DFT results

Sc₅Sb₄Se(010) (space group Immm, no. 71) was studied in r²SCAN+rVV10, where its E_vac − E_F equals 3.9 eV.